Calculated properties

According to r²SCAN+rVV10, triclinic CuH4NiO4 (space group P-1) has an average electron effective mass of 2.17 m₀.
At the PBEsol level, tetragonal BiKO6Ti2 (space group P4/mmm) shows a cell volume per atom of 11.8 A^3/atom.
At the rev-vdW-DF2 level, SnPb2CGe2 (space group P3m1) (remark: doubtful: it includes the strain energy of another functional's geometry) shows a formation energy of 0.66 eV per atom.
According to LDA, rhombohedral Pb4S4SnTe (space group R3m) (uniaxial strain ε = +4.5% along [010]) has a cell volume per atom of 25.9 A^3/atom.
According to TPSS, rhombohedral F5Li2Na3 (space group R-3m) (remark: doubtful: it includes the strain energy of another functional's geometry) has a formation energy of -2.77 eV per atom.
At the LDA level, HgP4 (space group P41212) shows an average electron effective mass of 0.20 m₀.
At the r2SCAN level, orthorhombic HZO (space group Pmmn) (biaxial ε∥ = -1.5%, (001) plane) shows a strain energy of 10.08 meV per atom and an average in-plane normal stress (+ tensile, − compressive) of -9.511 GPa.
At the PET-OMat-S (machine-learned potential) level, rhombohedral In2STe (space group R-3m) shows a formation energy of -0.33 eV per atom.
According to revTPSS, orthorhombic Hf2N4NbTi (space group Cmmm) has a calculated band gap of 0.00 eV.
According to revPBE, tetragonal C2CrMo (space group P4/mmm) has a formation energy of 0.10 eV per atom.
At the GFN1-xTB (tight binding) level, trigonal NbS2Se2W (space group P3m1) (biaxial ε∥ = -1.6%, (0001) plane) shows a DOS near EF (about ±0.2 eV) of 0.751 states/eV per atom, a strain energy of 4.547 meV per atom and an average in-plane normal stress (+ tensile, − compressive) of -2.834 GPa.
At the HSE06@PBE level, monoclinic Ge3SSe3Sn (space group Pm) (uniaxial strain ε = +2.4% along [010]) shows a calculated band gap of 1.24 eV.
According to PBE, monoclinic CrFe3 (space group C2/m) has a DOS near EF (about ±0.4 eV) of 1.275 states/eV per atom and a maximum site-projected spin moment of 1.674 μ_B.
According to SevenNet-l3i5 (machine-learned potential), orthorhombic Cd8S2Se3Te3 (space group Pmm2) (remark: without LO-TO splitting) has a highest optical phonon frequency at Γ of 256 cm-1.
At the SevenNet-0 (machine-learned potential) level, rhombohedral MgO4Zn3 (space group R3m) shows a formation energy of -1.76 eV per atom.
In experiments on AlBiO3 (R3c), a = 5.375, c = 13.393 Å (trigonal) and the density is 8.201 g/cm³ (perovskite, from unit-cell volume). At the PBEsol level, rhombohedral perovskite AlBiO3 shows a cell parameter a of 5.374 Å, a cell parameter along the c axis of 13.30 Å, a density of 8.507 g/cc, an avg. NN distance rNN of 1.974 Å, a min. Al–1NN distance of 1.886 Å and a distance from aluminum to the furthest atom in its first coordination sphere of 1.971 Å.
At the rev-vdW-DF2 level, HgCdSe2 (space group P3m1) (at 2 GPa) shows a cell volume per atom of 29.1 A^3/atom.
At the LDA+SOC level, tetragonal Si3SrZn (space group I4mm) shows a DOS near EF (about ±0.2 eV) of 0.320 states/eV per atom.
At the HSE06 level, a nanosheet of MoO4W shows a conduction band minimum below the vacuum level of 5.53 eV.
According to PBEsol, CuAu-ordered AlGaN2 (remark: without LO-TO splitting) has a highest optical phonon frequency at Γ of 688 cm-1.
According to PBE, tetragonal Al2CoRu (space group P4/mmm) has a Debye temperature derived from elastic moduli of 562.4 K.
According to MACE-MPA-0+D3(BJ) (machine-learned potential), trigonal CdIn2O6Sn (space group P-3m1) (remark: without LO-TO splitting) has a highest optical phonon frequency at Γ of 571 cm-1.
At the WC level, rhombohedral Ir3O8W (space group R-3) (biaxial ε∥ = +2.4%, (0001) plane) shows a DOS near EF (about ±0.4 eV) of 0.254 states/eV per atom.
According to r²SCAN+rVV10, trigonal MoN2Ti (space group P-3m1) (keeping the HfMoN2 lattice) (remark: doubtful) has a DOS near EF (about ±0.2 eV) of 0.293 states/eV per atom.